Sc$_4$As$_3$P in Pm-3m by PBEsol -> D$_{calc}$ 4.665 g/cm3, ⟨d$_{NN}$⟩ 2.686 Å, cell length a 5.372 Å, mean Sc-site bond distance (CN = 6) 2.686 Å